DFT results

[r2SCAN+D3(BJ)] I6Na2Pt (space group R-3), [11-20] axis strained by +3%, remaining dimensions unchanged: E_strain = 2.700 meV/atom, uniaxial stress (tension positive) = 0.797 GPa
[PBEsol] monoclinic copper germanium sulfide (space group Cc), [001] axis strained by +1.6%, remaining dimensions unchanged: E_strain = 1.898 meV/atom, uniaxial stress (tension positive) = 2.100 GPa
[r2SCAN+D3(BJ)] As4Ga2In5Sb3 (space group R3m), [0001] axis strained by -3.6%, remaining dimensions unchanged: E_strain = 13.30 meV/atom, uniaxial stress (tension positive) = -4.129 GPa
[PBEsol] ordered Ga0.125Al0.875N (space group Cmmm), +2% biaxial strain in (001), no Poisson relaxation: E_strain = 13.62 meV/atom, average in-plane stress (σxx + σyy)/2 (tensile > 0) = 12.61 GPa
[r2SCAN] AlGaNP (space group P1), ε_[100] = +2.25%, uniaxial: E_strain = 3.879 meV/atom, uniaxial stress (tension positive) = 3.709 GPa
[BLYP] H2HfSe (space group R3m), -2.25% biaxial strain in (0001), no Poisson relaxation: E_strain = 12.07 meV/atom, average in-plane stress (σxx + σyy)/2 (tensile > 0) = -6.885 GPa
[PET-OMat-S (machine-learned potential)] AuMoZr2 (space group Fm-3m), +3% equibiaxial strain in (001): E_strain = 18.21 meV/atom, average in-plane stress (σxx + σyy)/2 (tensile > 0) = 5.110 GPa
[r2SCAN] HfSn2O6 (space group P-31m), -1.2% uniaxial strain along [0001]: E_strain = 0.886 meV/atom, uniaxial stress (tension positive) = -1.941 GPa